DFT results

At the TASK level, a Ga dangling bond (backed by two As and one O) with Si in place of the Ga near the interface of Al2O3 on cation-terminated In0.5Ga0.5As(001) (0.3 Å into the In0.5Ga0.5As from interface 2, the lower cation-terminated (001) face of In0.5Ga0.5As against Al2O3) (remark: one site in one model; one charge is only metastable; the same calculation in HSE06 missed its lab check) shows an ε(0/-1) − E_VBM, In0.5Ga0.5As of 1.39 eV and an ε(-1/-2) − E_VBM, In0.5Ga0.5As of 1.58 eV. According to HISS, V_Ga near the interface of pseudomorphic In0.5Ga0.5As on InP(001) (5.2 Å into the In0.5Ga0.5As from interface 1, at a site bonded to 4 As) (remark: one site in one model; a metastable level in HSE06; a broken-symmetry spin state; the same calculation in HSE06 missed its lab check) has an ε(-1/-2) − E_VBM, In0.5Ga0.5As of 0.46 eV.